Simulation summary

We ran r2SCAN on Lu4C2SbAs [P-6m2] and found that its ρ is 9.857 g/cm³, its mean nearest-neighbour distance is 2.574 Å, its cell parameter a is 3.576 Å, its cell parameter along the c axis is 14.01 Å and its mean bond length between the Lu site and its 3 nearest neighbours is 2.433 Å.